{"compound": "alpha-quartz SiO2", "space_group": "P3221", "system": "Ge on Si's site next to interstitial H, charge 0, spin 1/2, about C1 symmetry, nucleus: O with 1 Si at 1.60 Å and 1 Ge at 1.74 Å, 1.74 Å from the atom with the most spin", "method": "DFT-HSE06", "remark": "this charge is never the stable one", "principal ¹⁷O hyperfine value (smallest in size) [MHz]": -70.7, "principal ¹⁷O hyperfine value (middle in size) [MHz]": -71.1, "principal ¹⁷O hyperfine value (largest in size) [MHz]": -117, "core-polarization part of the isotropic ¹⁷O hyperfine coupling [MHz]": 10.8}
{"compound": "IGZO", "space_group": "P2/m, monoclinic", "system": "cobalt replacing gallium, Ga and Zn ordered in rows, charge 0, spin 2, about Cs symmetry, nucleus: O with 1 Ga at 1.88 Å, 2 Zn at 1.97 Å and 1 Co at 2.16 Å, 2.16 Å from the atom with the most spin", "method": "DFT-HSE06", "principal ¹⁷O hyperfine value (smallest in size) [MHz]": -5.40, "principal ¹⁷O hyperfine value (middle in size) [MHz]": -5.69, "principal ¹⁷O hyperfine value (largest in size) [MHz]": -17.3, "core-polarization part of the isotropic ¹⁷O hyperfine coupling [MHz]": 2.75}
{"compound": "monoclinic hafnia", "space_group": "P21/c, monoclinic", "system": "chromium replacing hafnium, charge 0, spin 1, about C1 symmetry, nucleus: O with 1 Cr at 1.89 Å and 2 Hf at 2.06 Å, 1.89 Å from the atom with the most spin", "method": "DFT-HSE06", "principal ¹⁷O hyperfine value (smallest in size) [MHz]": -0.61, "principal ¹⁷O hyperfine value (middle in size) [MHz]": -4.85, "principal ¹⁷O hyperfine value (largest in size) [MHz]": 9.37, "core-polarization part of the isotropic ¹⁷O hyperfine coupling [MHz]": 0.31}
{"compound": "wurtzite zinc oxide", "space_group": "P63mc, hexagonal", "system": "iron replacing zinc, charge +1, spin 5/2, about C3v symmetry, nucleus: O with 1 Fe at 1.90 Å and 3 Zn at 2.03 Å, 1.9 Å from the atom with the most spin, mean of 4 alike", "method": "DFT-HSE06", "principal ¹⁷O hyperfine value (smallest in size) [MHz]": -9.42, "principal ¹⁷O hyperfine value (middle in size) [MHz]": -9.55, "principal ¹⁷O hyperfine value (largest in size) [MHz]": -15.8, "core-polarization part of the isotropic ¹⁷O hyperfine coupling [MHz]": 4.77}
{"compound": "beta-gallium(III) oxide", "space_group": "C2/m, monoclinic", "system": "phosphorus replacing oxygen, charge 0, spin 1/2, on the O site with 3 Ga at a mean 1.91 Å, about Cs symmetry, nucleus: O with 3 Ga at 1.85 to 1.95 Å, 2.83 Å from the atom with the most spin, mean of 2 alike", "method": "DFT-HSE06", "remark": "this charge is never the stable one", "principal ¹⁷O hyperfine value (smallest in size) [MHz]": -25.8, "principal ¹⁷O hyperfine value (middle in size) [MHz]": -26.4, "principal ¹⁷O hyperfine value (largest in size) [MHz]": -52.1, "core-polarization part of the isotropic ¹⁷O hyperfine coupling [MHz]": 6.65}
{"compound": "rutile (titanium dioxide)", "system": "iron replacing titanium, charge +1, spin 3/2, about C2v symmetry, nucleus: O with 1 Fe at 1.85 Å and 2 Ti at 1.98 to 2.07 Å, 1.85 Å from the atom with the most spin, mean of 4 alike", "method": "DFT-HSE06", "remark": "this charge is never the stable one; the ground state is unsure", "principal ¹⁷O hyperfine value (smallest in size) [MHz]": 7.09, "principal ¹⁷O hyperfine value (middle in size) [MHz]": -7.74, "principal ¹⁷O hyperfine value (largest in size) [MHz]": -13.8, "core-polarization part of the isotropic ¹⁷O hyperfine coupling [MHz]": 1.26}
{"compound": "α-Al2O3", "space_group": "R-3c", "system": "interstitial Fe, charge -1, spin 1/2, about C1 symmetry, nucleus: O with 4 Al at 1.87 to 1.98 Å, 2.53 Å from the atom with the most spin", "method": "DFT-HSE06", "remark": "this charge is never the stable one", "principal ¹⁷O hyperfine value (smallest in size) [MHz]": -18.0, "principal ¹⁷O hyperfine value (middle in size) [MHz]": -18.7, "principal ¹⁷O hyperfine value (largest in size) [MHz]": -26.9, "core-polarization part of the isotropic ¹⁷O hyperfine coupling [MHz]": 1.64}
{"compound": "HfZrO4", "space_group": "Pc", "system": "Cu on Hf's site, polar orthorhombic phase, Hf and Zr in alternate (001) planes, charge -2, spin 1/2, about C1 symmetry, nucleus: O with 2 Zr at 1.95 to 2.05 Å and 1 Cu at 2.21 Å, 2.21 Å from the atom with the most spin", "method": "DFT-HSE06", "principal ¹⁷O hyperfine value (smallest in size) [MHz]": 0.89, "principal ¹⁷O hyperfine value (middle in size) [MHz]": 2.81, "principal ¹⁷O hyperfine value (largest in size) [MHz]": 2.88, "core-polarization part of the isotropic ¹⁷O hyperfine coupling [MHz]": -0.12}
{"compound": "magnesium oxide", "space_group": "Fm-3m, cubic", "system": "oxygen divacancy, charge +1, spin 1/2, about D2h symmetry, nucleus: O with 6 Mg at 2.05 to 2.12 Å, 2.09 Å from the atom with the most spin, mean of 4 alike", "method": "DFT-HSE06", "principal ¹⁷O hyperfine value (smallest in size) [MHz]": -4.50, "principal ¹⁷O hyperfine value (middle in size) [MHz]": -4.53, "principal ¹⁷O hyperfine value (largest in size) [MHz]": -9.51, "core-polarization part of the isotropic ¹⁷O hyperfine coupling [MHz]": 1.21}
{"compound": "cubic indium(III) oxide", "system": "complex formed by nitrogen replacing oxygen and nitrogen replacing oxygen, charge +1, spin 1/2, about C2 symmetry, nucleus: O with 4 In at 2.16 to 2.22 Å, 3.44 Å from the atom with the most spin, mean of 2 alike", "method": "DFT-HSE06", "principal ¹⁷O hyperfine value (smallest in size) [MHz]": 1.63, "principal ¹⁷O hyperfine value (middle in size) [MHz]": 2.43, "principal ¹⁷O hyperfine value (largest in size) [MHz]": 3.79, "core-polarization part of the isotropic ¹⁷O hyperfine coupling [MHz]": -0.35}